Calculations on the point defect Se_{Si} in diamond cubic Si (space group Fd-3m) (charge q = 0, n_def = 1×10²⁰ cm⁻³) with r²SCAN + T-matrix and Boltzmann transport (remark: this method missed its lab check; rough, as its electronic state depends on the k-points; sensitive to a small gap between the defect's levels) yield a phonon thermal conductivity at 300 K with the defect's mass mismatch but unchanged force constants of 98.7 W/mK and a LTC at 300 K with the defect modelled solely by changes in interatomic force constants of 80.9 W/mK.

With HSE06 on r²SCAN geometries, we obtain for an O atom (bonded to 2 Ga and 1 Zn; 2.92 Å from the defect) at an O vacancy holding one H (charge -1; as H on metal; the missing O was bonded to 3 Ga; nearest metals Ga at 1.9 Å, Ga at 2.0 Å, Ga at 2.5 Å, Ga at 2.9 Å and Zn at 3.0 Å) in amorphous GaZnO_x (Ga/Zn = 5/1) (remark: such values missed their lab check; a learned potential made the glass; metals trap two of the electrons; includes a lasting rearrangement of the glass) a NQCC C_Q for ¹⁷O of 3.23 MHz.

Calculations on the reaction CHCHCC* → C2H2* + C2* on Si/Ti-terminated C54-TiSi2(131) (axes a < b < c) with RPBE//rev-vdW-DF2 yield a reaction barrier measured from the adsorbed reactant of 1.88 eV.

With BEEF-vdW on rescaled rev-vdW-DF2 geometries, we obtain for the Al-terminated NiAl(100) slab with one Mo atom substituted for Al in its uppermost atomic plane (remark: the same calculation in rev-vdW-DF2 missed its lab check on pure metals; the clean slab may be magnetic) a reaction energy ΔE for host + Mo(s) → Mo-substituted host + Al(s) of 1.93 eV.

Calculations on the reaction RhCl3* + Si* → RhCl2* + SiCl* on Si-terminated MnP-type RhSi(011) (axes b < a < c) precovered with 12.6 Si per nm² (slab area 1.58 × 10⁻¹⁴ cm² per cell) with rev-vdW-DF2 (remark: this method missed its lab check on clean surfaces' barriers; the surface itself rearranges; the layer rearranges into a higher form than its reference, and a lower one may exist; it may split as it lands; the barrier may be too high, as the path starts above the reactants' lowest state; the search may have missed a lower arrangement of the layer; further bonds break past the saddle) yield an activation barrier with respect to the separately adsorbed reactants of 2.16 eV.

With harmonic transition-state theory on rev-vdW-DF2, we obtain for the reaction Co(EtCp)* → Co(cyclo[C(CHCH3)CHCHCHCH])* + H* on Co/Si-terminated CoSi2(110) (remark: this method missed its lab check on barriers; the surface itself rearranges) a log10(k_rev/s⁻¹) at 300 °C, per site at unit coverages of 8.0.

Calculations on HCOO adsorbed on the Ir(211) surface precovered with 1.8 × 10^14 CH2CHCH2/cm² (slab area 1.09 × 10⁻¹⁴ cm² per cell) with optB88-vdW//rev-vdW-DF2 (remark: the same calculation in rev-vdW-DF2 missed its lab check on clean surfaces) yield a formation energy relative to H2O(g), CH4(g) and H2(g) of 0.35 eV and a change in adsorption energy relative to the clean surface (positive = weaker binding) of 0.04 eV.

With PBEsol on HSE06 geometries, we obtain for F_{O}-F_{i} in monoclinic ZrO2 (charge +1, spin 1/2, on the O site with 3 Zr at a mean 2.09 Å, about C1 symmetry, nucleus: Zr with 7 O at 2.06 to 2.27 Å, 2.16 Å from the atom with the most spin) (remark: the isotropic part lacks core polarization) a ⁹¹Zr dipolar hyperfine term T (A∥ = a_iso + 2T) of -0.42 MHz.

With rev-vdW-DF2, we obtain for TaF adsorbed on the SiCl-precovered Si-terminated TaSi2(10-12) surface (2.6 SiCl/nm²) (slab area 1.53 × 10⁻¹⁴ cm² per cell) a d_min(Ta–Si), adsorbate Ta to surface Si of 2.54 Å, a d_min(Ta_ads-Ta_surf) of 3.18 Å and a d(Ta–F) in the adsorbate of 1.88 Å.

Calculations on Li_{Ga}-Sc_{Ga} in hexagonal GaN (charge 0, spin 1, about Cs symmetry, nucleus: Ga with 4 N at 1.89 to 1.97 Å, 3.29 Å from the atom with the most spin, mean of 2 alike) with DD-PBE0 on HSE06 geometries (remark: the isotropic part lacks core polarization) yield a gallium-69 contact hyperfine constant of -10.2 MHz and an axial hyperfine coupling constant b of ⁶⁹Ga (with A∥ = a + 2b) of 0.44 MHz.

Calculations on gallium on the aluminum site near the Al2O3/Al0.25Ga0.75N(0001) interface (1.2 Å into the amorphous Al2O3 from interface 2, the N face, (000-1), of Al0.25Ga0.75N against Al2O3, at a site bonded to 1 N + 4 O, Fermi level at the VBM of Al0.25Ga0.75N, against α-Ga and fcc Al) with HSE06 (remark: one site in one model; a hybrid's energy for a metal is a doubtful reference; not checked against measurements) yield an E^f (q = +1) of 2.36 eV and an E^f (q = 0) of 2.64 eV.

Calculations on the gas-phase silylation reaction W(CH3)6 + Si2H6 → W(SiH3)(CH3)5 + SiH3CH3 with CCSD(T)//ωB97X-D3(BJ) (remark: not checked against measurements) yield an enthalpy of reaction at 298 K of -52.3 kJ/mol.